First-principles data

Within transition-state theory on optB88-vdW//r2SCAN+rVV10, the reaction EtSH → C2H5S* + H* (EtSH = ethanethiol) on clean ruthenium (0001) surface (lateral cell area 1.01 nm², under 10 Pa of gas) (remark: r2SCAN+rVV10 missed its lab check on sticking probabilities) is found to have a log10 of the net rate per site in s⁻¹, ignoring competing reactions (150 °C) of 4.5, a log10 of the net rate per site in s⁻¹, ignoring competing reactions (250 °C) of 4.5, a log10 of the net rate per site in s⁻¹, ignoring competing reactions (350 °C) of 4.4 and a log10 of the net rate per site in s⁻¹, ignoring competing reactions (450 °C) of 4.4.